Simulation summary

Compound; Space group; Case; Functional; Remark; Result; measured
CsPo; P63/mmc, No. 194; -; PET-MAD-S 1.6 (machine-learned potential); -; min. optical phonon freq. at Γ (imag. as negative) 34.73 1/cm; -
TaSi2; P3212; W substituting for Si, 1 in 18; DFT-r2SCAN; -; substitution energy 2.5 eV; -
(001)-oriented GaO surface; P41212, No. 92; 11.2 Å slab; vdW-DF; -; WF 5.3 eV; -
(010)-oriented ZnHgMgTe3 surface; Cm, No. 8; 8.9 Å slab; DFT-PBEsol; -; surface energy γ 0.3 J m-2; -
FeB; I41/amd; -; DFT-PBEsol; -; magnetic moment per atom 0.7 Bohr magnetons per atom; FeB (FeB type, Pnma): saturation moment per atom 0.56 μB (bulk magnetic measurements)
(010)-oriented Cu2NiRh surface; C2/m, No. 12; 3.8 Å slab; DFT-r2SCAN; -; theoretical E_gap 0.0 eV; -
rock-salt PbSe; Fm-3m; Hf substituting for Pb, 6.25% Hf; r²SCAN-L; doubtful: the moment doesn't fit the electron count, so bands are partly filled on this k-mesh; "total spin moment per cell 1 μB; highest spin moment of any atom 0.131 μB"; -
NiPdTaTe3; -; two-dimensional (2D) nanosheet; vdW-DF-cx; doubtful; electronic DOS in a window of about ±0.4 eV centered on the Fermi energy 0.455 states/eV per atom; -
InZn6Cu6; C2/m, No. 12; neutral Zn-site vacancy (V(Zn)) (site 3 of 3), supercell of 26 atoms; DFT-HSE06; -; electronic DOS in a window of about ±0.4 eV centered on the Fermi energy 0.222 states/eV per atom; -
(100)-oriented MnW4 surface; I4/m, No. 87; 3.4 Å slab; DFT-PBEsol; -; WF 4.1 eV; -
IrThSi3; I4mm, No. 107; neutral Ar interstitial defect (Ar(i)), (001) biaxial strain ε = -2% (indexed on the ordered crystal's axes), 25 atoms per cell; DFT-PBEsol; -; electronic DOS in a window of about ±0.4 eV centered on the Fermi energy 0.407 states/eV per atom; -
Lu4Te2SeS; P2/m, No. 10; -; DFT-PBEsol; -; theoretical E_gap 0.0 eV; -
Co4ScSb2; P42/mnm, No. 136; Nb-on-Sc substitution (Nb(Sc)), substitution level 1/4; DFT-PBEsol; -; "electronic DOS in a window of about ±0.4 eV centered on the Fermi energy 1.245 states/eV per atom; DOS spin polarization near E_F -21.42 %; total spin moment per cell 10.4 μB; highest spin moment of any atom 0.698 μB"; -
IrLaGe; P213, No. 198; -; PET-MAD-S 1.6 (machine-learned potential); -; ΔE_f -0.9 eV/atom; -
wolframite-type WNiO4; -; Na-on-W substitution (Na(W)), substitution level 1/4; DFT-r2SCAN; not the ground state; "total spin moment per cell 5 μB; highest spin moment of any atom 0.989 μB"; -
Al5Co2; P63/mmc, No. 194; neutral Co on the Al site (Co(Al)) (next to 8 Al and 4 Co), supercell of 28 atoms; DFT-PBEsol; -; "electronic DOS in a window of about ±0.4 eV centered on the Fermi energy 0.498 states/eV per atom; DOS spin polarization near E_F -14.51 %; total spin moment per cell 1.609 μB; highest spin moment of any atom 0.972 μB"; -
Zn3SSeTe; Imm2, No. 44; -; rVV10; doubtful: it includes the strain energy of another functional's geometry; ΔE_f -0.6 eV/atom; -
MoNa4N2O2; P-1, No. 2; neutral Mo-site vacancy (V(Mo)), vs. pure elements, 36 atoms/cell; DFT (LDA); doubtful: it includes the strain energy of another functional's geometry; formation energy 6.2 eV; -
La8SnSb3Te4; R-3m; neutral Sb-on-Te antisite (site 1 of 2), 32-atom cell, from the pure elements; PET-OMAD-S (machine-learned potential); doubtful: it relaxed to a cell whose proportions differ from the given one's by over 8%; formation energy 0.8 eV; -
BaSrCaFeO6; F-43m; Mg substituting for Ca, 1 in 4; DFT-r2SCAN; -; "lattice parameter a 8.078 Å; average nearest-neighbor distance at the 6-coordinate dopant site 2.126 Å; volume change per atom -2.271 %"; -
(11-20)-oriented Hg2NaKBr6 surface; R-3, No. 148; 7.1 Å slab; DFT (LDA); doubtful: it includes the strain energy of another functional's geometry; surface energy γ 0.2 J m-2; -
Cu4PdSr2Sb3; C222, No. 21; Bi-on-Sb substitution (Bi(Sb)) (4-fold site), substitution level 1/9; r²SCAN+SOC; -; electronic DOS in a window of about ±0.4 eV centered on the Fermi energy 0.272 states/eV per atom; -
(100)-oriented Bi2Se2Te surface; Immm, No. 71; 10.6 Å slab; CHGNet 0.3.0 (machine-learned potential); -; surface energy γ 0.2 J m-2; -
LaSF; P-6m2; (11-20) surface, 12.3 Å film; DFT-HSE06; -; theoretical E_gap 2.8 eV; bulk LaSF (tetragonal, PbFCl type, P4/nmm): optical gap 3.0 eV (diffuse reflectance)